First-principles data

We ran r2SCAN on the (0001) surface of Y5Si3 (P63/mcm) (remark: on (0001), next to Y) and found that its r2SCAN final-state (FS) energy of CH4 split into neighbouring adsorbates is -1.63 eV.
When the (001) surface of Sr2Nb5O9 (P4/mmm) is calculated with r2SCAN (remark: on the Sr side of (001), C next to Nb and Sr, H to Nb), the r2SCAN final-state (FS) energy of CH4 split into neighbouring adsorbates is -1.45 eV.
We ran r2SCAN on the (001) surface of β-CdP2 (P43212) (remark: on (001), C next to Cd, H to P) and found that its r2SCAN final-state (FS) energy of CH4 split into neighbouring adsorbates is 1.14 eV.
When the (001) surface of Sc3Ga2Ge3 (Cmcm) is calculated with r2SCAN (remark: on (001), nearest to Ge and Sc), the r2SCAN final-state (FS) energy of CH4 split into neighbouring adsorbates is 1.20 eV.
We ran r2SCAN on the (001) surface of YMgRhIn3 (Pmma) (remark: on the Rh side of (001), C next to In and Y, H to Rh) and found that its r2SCAN final-state (FS) energy of CH4 split into neighbouring adsorbates is 0.67 eV.
We ran r2SCAN on the (110) surface of pyrochlore Nd2Ru2O7 (remark: on (110), C next to Ru, H to O) and found that its r2SCAN final-state (FS) energy of CH4 split into neighbouring adsorbates is -0.86 eV.
We ran r2SCAN on the (131) surface of YNiGe2 (Cmcm) (remark: on (131), next to Ni and Y) and found that its r2SCAN final-state (FS) energy of CH4 split into neighbouring adsorbates is 0.56 eV.
We ran r2SCAN on the (100) surface of Sc6Os7Al16 (Fm-3m) (remark: on the second side of (100), next to Os and Sc) and found that its r2SCAN final-state (FS) energy of CH4 split into neighbouring adsorbates is -0.43 eV.
We ran r2SCAN on the (11-1) surface of Y2Rh2Si (C2/c) (remark: on (11−1), next to Rh and Y) and found that its r2SCAN final-state (FS) energy of CH4 split into neighbouring adsorbates is -0.36 eV.
We ran r2SCAN on the (001) surface of SrO2 (I4/mmm) (remark: on (001), next to O) and found that its r2SCAN final-state (FS) energy of CH4 split into neighbouring adsorbates is -1.59 eV.
When the (131) surface of NbCoB3 (Cmcm) is calculated with r2SCAN (remark: on (131), C next to Nb, H to B, Co and Nb), the r2SCAN final-state (FS) energy of CH4 split into neighbouring adsorbates is 0.41 eV.
When the (113) surface of Fe5Ni7 (P4/mmm) is calculated with r2SCAN (remark: on (113), next to Fe and Ni), the r2SCAN final-state (FS) energy of CH4 split into neighbouring adsorbates is -0.21 eV.
We ran r2SCAN on the (110) surface of chalcopyrite AgInS2 (I-42d) (remark: on (110), nearest to In and S) and found that its r2SCAN final-state (FS) energy of CH4 split into neighbouring adsorbates is 0.94 eV.
When the (111) surface of TiCo7 (Fm-3m) is calculated with r2SCAN (remark: on the TiCo3 side of (111), C next to Ti, H to Co), the r2SCAN final-state (FS) energy of CH4 split into neighbouring adsorbates is -0.29 eV.
When the (010) surface of CaTi2N3 (Immm) is calculated with r2SCAN (remark: on (010), C next to Ca, H to N), the r2SCAN final-state (FS) energy of CH4 split into neighbouring adsorbates is 0.88 eV.
We ran r2SCAN on the (10-11) surface of Chevrel-phase AgMo6S8 (remark: on (10−11), C next to Mo, H to S) and found that its r2SCAN final-state (FS) energy of CH4 split into neighbouring adsorbates is 1.09 eV.
We ran r2SCAN on the (10-10) surface of Sc2RuAl3 (P63/mmc) (remark: on (10−10), next to Al and Sc) and found that its r2SCAN final-state (FS) energy of CH4 split into neighbouring adsorbates is -0.74 eV.
When the (10-10) surface of ReB3 (P-6m2) is calculated with r2SCAN (remark: on the ReB side of (10−10), nearest to Re), the r2SCAN final-state (FS) energy of CH4 split into neighbouring adsorbates is -0.95 eV.
When the (311) surface of FeAlB (Pmma) is calculated with r2SCAN (remark: on (311), C next to Al and Fe, H to B and Fe), the r2SCAN final-state (FS) energy of CH4 split into neighbouring adsorbates is -0.16 eV.
When the (001) surface of Na5GaGe2 (P21/m) is calculated with r2SCAN (remark: on (001), C next to Na, H to Ge), the r2SCAN final-state (FS) energy of CH4 split into neighbouring adsorbates is 1.38 eV.
We ran r2SCAN on the (110) surface of Cu8GeS6 (Pmn21) (remark: on (110), next to Cu) and found that its r2SCAN final-state (FS) energy of CH4 split into neighbouring adsorbates is 1.45 eV.
When the (010) surface of Ag2CdSnTe3S (Cm) is calculated with r2SCAN (remark: on (010), C next to Cd, H to S), the r2SCAN final-state (FS) energy of CH4 split into neighbouring adsorbates is 1.65 eV.
When the (100) surface of Ba6In7O16 (I-43d) is calculated with r2SCAN (remark: on the BaO2 side of (100), C next to Ba and In, H to O), the r2SCAN final-state (FS) energy of CH4 split into neighbouring adsorbates is -0.39 eV.
We ran r2SCAN on the (0001) surface of Dy2AuZn16 (R3m) (remark: on the DyZn3 side of (0001), next to Dy and Zn) and found that its r2SCAN final-state (FS) energy of CH4 split into neighbouring adsorbates is -0.02 eV.